Computed values

[r2SCAN+U] Ru2VO6 (P2_1): net magnetic moment = 0.00 μB/atom
[r2SCAN] InGa2Ge3 (R3m): net magnetic moment = 0.00 μB/atom
[r2SCAN+U] Mo2Si2O7 (Fdd2): net magnetic moment = 0.00 μB/atom
[r2SCAN] YScZrO5 (P31m): net magnetic moment = 0.00 μB/atom
[r2SCAN+U] CuFeRu2O6 (R3): net magnetic moment = 0.10 μB/atom
[optB86b-vdW] Mo4Sb2Te11 (R3): net magnetic moment = 0.00 μB/atom
[r2SCAN] niobium oxyphosphate (C222_1): net magnetic moment = 0.00 μB/atom
[r2SCAN] Y2RuO6 (P2_12_12_1): net magnetic moment = 0.00 μB/atom
[r2SCAN] ZnThO3 (Pnma): net magnetic moment = 0.00 μB/atom
[r2SCAN+rVV10] Ti2MnNiSi2 (P2_1/m): net magnetic moment = 0.00 μB/atom
[r2SCAN] TiNb4Te2S6 (Cmce) (remark: the magnetic order is undecided): net magnetic moment = 0.06 μB/atom
[r2SCAN] Zr2GeN4 (I-42d): net magnetic moment = 0.00 μB/atom
[r2SCAN+rVV10] InGa3Se6 (P3_2): net magnetic moment = 0.00 μB/atom
[r2SCAN] SrCaMoTe4 (Pbam): net magnetic moment = 0.31 μB/atom
[r2SCAN] NdCrOTe (P4/nmm) (remark: 4f moments left out): net magnetic moment = 0.00 μB/atom
[r2SCAN] LaZrO2 (P2/c): net magnetic moment = 0.01 μB/atom
[r2SCAN] Gd2Zn2O5 (Pna21): net magnetic moment = 0.00 μB/atom
[r2SCAN] Ni11Ir (P-3m1): net magnetic moment = 0.76 μB/atom
[r2SCAN] Cs2SnI4Cl2 (I4/mmm): net magnetic moment = 0.00 μB/atom
[r2SCAN] Sr2Ga2Te5 (Cc): net magnetic moment = 0.00 μB/atom
[r2SCAN] Ge2B2O7 (P-1): net magnetic moment = 0.00 μB/atom
[r2SCAN] K4LiSn2N3 (P2_1): net magnetic moment = 0.00 μB/atom
[r2SCAN+rVV10] Cu2P (Fm-3m): net magnetic moment = 0.00 μB/atom
[r2SCAN] iron tetrafluoride (P2_1/c): net magnetic moment = 0.00 μB/atom